P on Si's site next to interstitial H in 3C-SiC (F-43m) (3C polytype, charge +1, spin 1/2, about C3v symmetry, nucleus: Si with 4 C at 1.87 to 1.92 Å, 3.15 Å from the atom with the most spin, mean of 6 alike) was studied in DD-PBE0 on HSE06 geometries (remark: this charge is never the stable one; the isotropic part lacks core polarization), where its A_iso(²⁹Si) equals -6.90 MHz and its silicon-29 dipolar hyperfine coupling constant (A∥ − A_iso)/2 equals -1.55 MHz.

the gas-phase reaction Ru(C2H5)Cp(CO)2 + SiH3NHSiH3 → Ru(N(SiH3)2)Cp(CO)2 + C2H6 (second reactant: a molecular model of an imide bridge; surface modeled: silicon nitride) was studied in ωB97X-D3(BJ), where its entropy of reaction at 298 K and 1 bar equals -38.0 J/(mol K) and its ZPE contribution to the enthalpy of reaction equals 0.2 kJ mol⁻¹.

Within B3LYP-D4/C-PCM, the fifth intermediate in the aqueous cleavage of the Si-N bond of SiF3-N(SiH3)2 (a cluster model of silicon nitride) by H3PO4 (2 further explicit waters, etchant at 1 mol/L, associative path; at this point: adduct) is found to have a Si–N_LG distance (LG: leaving group) of 1.952 angstrom.

The etch step (*Si)SiBr3 + Br2(g) → *SiBr + SiBr4(g) (Br2 breaking the last Si-Si back bond; once the site has reacted with 2 HBr) on H/Si(100)-(2×1) with H-Si-Si-H dimers (1.18 nm² supercell) was studied in r²SCAN+rVV10 (remark: its k-points omit Γ, so the gap may be too wide), where its E_HOMO − E_vac of the slab before reaction equals -5.54 eV and its slab LUMO energy vs. vacuum before the reaction step equals -3.74 eV.

Within r²SCAN+rVV10, the reaction In-O + NH3 → In-NH2 + H-O of one molecule with one In-O bond in amorphous phase of In2O3 (attack at the In of one InO5 unit, on a typical 2.15 Å bond whose leaving O is shared by 4 In at 99°, 102° and 107° to it) (remark: barely checked against measurements; a learned potential made the glass; other bonds change too; probably about 0.2 eV too low, to judge by coupled cluster on molecules; the search is unsure in glasses with a metal; the attacked bond doesn't fully break) is found to have a transition state energy ETS (referenced to the free gas and pristine glass) of 2.41 eV.

The band of the bend of OH bonded to Si (mixed with the bend of CH bonded to two C and Hf; Si-O stretch of OH bonded to Si; the lower in wavenumber of 2 such; one mode per cell) at the reacting site before the step O-Hf(C5H5)2Cl* + H2O → O-Hf(C5H5)2(OH)* + HCl (earlier: HfCp2Cl2 binds at O-H and loses Cl as HCl) on SiO2(101) (α-cristobalite, 4.9 single silanols/nm²) (1.6 nm² supercell) was studied in PBEsol (remark: not checked against measurements; rough, from few k-points), where its IR intensity per cell summed over both in-plane directions equals 120 km/mol.

Within transition-state theory with Eckart tunneling on PBE0-D3(BJ)//ωB97X-D3(BJ) (ωB97X-V for some structures), the gas-phase ligand exchange RuCl4 + Al(C2H5)3 → Ru(C2H5)Cl3 + Al(C2H5)2Cl (remark: not checked against measurements; a ground state's spin is unsure; part of the path wasn't followed, so the barrier may be higher; overstated, as the saddle lies below the reactants) is found to have a common logarithm of the high-pressure limiting rate coefficient in cm³ molecule⁻¹ s⁻¹ at 100 °C of -10.6, a common logarithm of the high-pressure limiting rate coefficient in cm³ molecule⁻¹ s⁻¹ at 200 °C of -11.5, a common logarithm of the high-pressure limiting rate coefficient in cm³ molecule⁻¹ s⁻¹ at 300 °C of -12.1 and a common logarithm of the high-pressure limiting rate coefficient in cm³ molecule⁻¹ s⁻¹ at 400 °C of -12.5.

An O atom (bonded to 1 In, 1 Ga and 1 Zn at 1.84 to 2.11 Å) in amorphous phase of In-Ga-Zn-O with 2:1:2 cation stoichiometry (quenched sample no. 5, free of defects) was studied in LAK on r²SCAN geometries (remark: such values missed their lab check; a learned potential made the glass), where its C_Q(¹⁷O) equals 5.12 MHz.